First-principles data

1. CuAl in C2/m, #12, pair made of a Cu vacancy and F at an interstitial site, vacant Cu 2a site, cell choice with β = 125°: RPBE (remark: not checked against measurements; a lower pair with a displaced host atom isn't counted) relative formation energy of F (most stable site = 0) under extreme Cu-rich conditions, at which a native defect forms at no energy cost 0.17 eV, relative formation energy of F (most stable site = 0) under extreme Al-rich conditions, at which a native defect forms at no energy cost 0.17 eV, E$_{f}$ − E$_{f}$,min for F sites at mid-range chemical potentials 0.17 eV